Simulation summary

MnCoGe [Pnma], dilute As solute
functional: DFT (r2SCAN)
remark: it replaces Ge; with a chemical potential of 0.0 eV for the replaced atom
ΔH_sol (elemental solute reference): -0.25 eV

Zn2GeSiN4 [P21], Ge on Zn's site, site 2a at 0.41 0.5 0.88, in equilibrium with the phases into which the crystal would decompose
functional: r2SCAN with HSE06 band edges
formation energy (EF = Eg/2): 1.27 eV